TPSS predicts that Au$_4$Pb$_2$As$_2$PSb in Cm has an electronic density of states near the Fermi level (within about 0.4 eV) of 0.367 states/eV per atom.
GGA-PBE gives a neutral nitrogen-on-carbon antisite in Ti$_2$CN in R-3m (28 atoms per supercell) an electronic density of states near the Fermi level (within about 0.4 eV) of 0.326 states/eV per atom.
RPBE gives an antimony dopant on a tin site in Heusler Ni$_2$MnSn (dopant: Sb, 25%) an electronic density of states near the Fermi level (within about 0.4 eV) of 0.619 states/eV per atom, a spin polarisation near the Fermi level of -25.24 %, a total spin magnetic moment of the cell of 15.82 μ_B and a highest spin magnetic moment among all atomic sites of 3.515 μ_B.
r²SCAN predicts that MoSiC$_2$ in R3m (remark: doubtful: the average over energy may be far from the value at the Fermi level itself, and can even change the other way) has an electronic density of states near the Fermi level (within about 0.4 eV) of 0.443 states/eV per atom.
r²SCAN gives BaAu$_5$ in P6/mmm an electronic density of states near the Fermi level (within about 0.4 eV) of 0.383 states/eV per atom.
LDA gives PtCuAl$_4$ in R-3m an electronic density of states near the Fermi level (within about 0.4 eV) of 0.344 states/eV per atom.
SCAN gives TiMoNi4 in F-43m an electronic density of states near the Fermi level (within about 0.4 eV) of 0.996 states/eV per atom, a spin polarisation near the Fermi level of 4.21 % and a highest spin magnetic moment among all atomic sites of 1.082 μ_B.
LDA+SOC predicts that alpha-SnO has an electronic density of states near the Fermi level (within about 0.4 eV) of 0.034 states/eV per atom.
r²SCAN predicts that a gallium dopant on an aluminum site in cubic Laves phase YAl$_2$ (1 of 16 replaced) (remark: doubtful) has an electronic density of states near the Fermi level (within about 0.4 eV) of 0.448 states/eV per atom.
LDA gives a lead dopant on an aluminum site in Li$_3$Al$_2$ in R-3m (1 of 14 replaced) an electronic density of states near the Fermi level (within about 0.4 eV) of 0.187 states/eV per atom.
GGA-PBEsol gives Pd$_2$PtCo$_3$O$_6$ in C2/m an electronic density of states near the Fermi level (within about 0.4 eV) of 0.288 states/eV per atom.
vdW-DF-cx gives Ba$_2$CuO$_3$ in Immm an electronic density of states near the Fermi level (within about 0.4 eV) of 0.124 states/eV per atom.